First-principles data

Q: What does RPBE ΔSCF on r²SCAN+rVV10 geometries give for a Br atom (in Br2Sn; bonded to Sn, and to 3 Cu of the surface; one of 2 alike) of reacted SnBr4 (split into Br2Sn (on Cu) and 2 × Br (on Cu)) on bare Cu(111) slab (surface coverage 1.14 nm⁻²) (remark: its lab check passed, but had no case like this; other products may be lower)?
A: The Br 3d5/2 core-level binding energy (CLBE, Fermi-level reference, aligned to one measured peak) is 69.00 eV.

Task: estimate the r²SCAN ΔSCF on r²SCAN+rVV10 geometries result for a Br atom (bonded to 3 Ru of the surface) of reacted HBr (split into Br (on Ru) and H (on Ru)) on bare Ru(0001) slab (surface coverage 0.99 nm⁻²) (remark: other products may be lower).
Answer: Br 3d5/2 core-level binding energy (CLBE, Fermi-level reference, aligned to one measured peak) 69.30 eV

Task: estimate the r²SCAN ΔSCF on r²SCAN+rVV10 geometries result for a Br atom (bonded to Al; accepting an H bond from O; one of 2 alike) of intact adsorbed AlBr3 on α-cristobalite SiO2 (101) with silanol number αOH = 4.9 nm⁻² (single silanols) (surface coverage 0.61 nm⁻²) (remark: its lab check passed, but had no case like this).
Answer: Br 3d5/2 XPS binding energy referred to the vacuum level of the surface before adsorption and calibrated to a single measured peak 75.19 eV